Calculated properties

a collision-limit estimate on ωB97M-V//PBE0-D3(BJ) gives the gas-phase reaction Nb(O)Et3 → Nb(O)Et2 + Et (remark: not checked against measurements) an upper-limit estimate of log10(k$_∞$ / s⁻¹) at T = 200 °C of -9.8, an upper-limit estimate of log10(k$_∞$ / s⁻¹) at T = 300 °C of -4.8 and an upper-limit estimate of log10(k$_∞$ / s⁻¹) at T = 400 °C of -1.3. a collision-limit estimate on ωB97M-V//PBE0-D3(BJ) gives the gas-phase reaction AsMe2(CF3) → AsMe2 + CF3 (remark: not checked against measurements) an upper-limit estimate of log10(k$_∞$ / s⁻¹) at T = 200 °C of -12.3, an upper-limit estimate of log10(k$_∞$ / s⁻¹) at T = 300 °C of -6.9 and an upper-limit estimate of log10(k$_∞$ / s⁻¹) at T = 400 °C of -3.0.